Calculated properties

| compound | space group | functional | calculated bandgap energy [eV] | experimental value |
|---|---|---|---|---|
| chalcopyrite InGaP2 | I-42d | DD-RSH-CAM with spin-orbit coupling | 2.0 | InGaP2 (phase not stated): band gap 1.83 eV (p-type layer in tandem cell) |
| rhombohedral silver manganese fluoride (AgMnF4) | R-3 | PBE | 1.4 | - |
| Ra<sub>2</sub>ZrTiO<sub>6</sub> | Amm2 | r2SCANh | 4.2 | - |
| B<sub>2</sub>CN<sub>2</sub> | R3m | HSE06 | 3.6 | - |
| Cu2VO3(PO4) | Cm | PBEsol | 0.5 | - |
| Li5BrCl4 | Cmcm | PBE | 5.3 | - |
| Mo<sub>3</sub>P<sub>5</sub> | P-6m2 | r2SCAN | 0.0 | - |
| CaFeVO<sub>5</sub> | P-1 | r2SCAN | 1.0 | - |
| Na<sub>2</sub>Ca<sub>2</sub>NCl<sub>3</sub> | R-3m | r2SCAN | 2.9 | - |
| OsAsTe | P2<sub>1</sub>/c | HSE06 with spin-orbit coupling | 1.8 | - |
| OsReCl6 | P-31m | r2SCAN | 0.0 | - |
| CsICl<sub>2</sub> | P4/mmm | r2SCAN+rVV10 | 1.8 | - |
| Li<sub>2</sub>SiH<sub>6</sub> | P-31m | HSE06 | 3.7 | - |
| Pb<sub>2</sub>Cl<sub>3</sub>F | C2 | HSE06 | 4.5 | - |
| CsRbTa<sub>2</sub>O<sub>6</sub> | C2/m | HSE06 | 5.2 | - |
| Pb<sub>2</sub>ZnWO<sub>6</sub> | Pmn2<sub>1</sub> | DD-r2SCANH with spin-orbit coupling | 4.0 | - |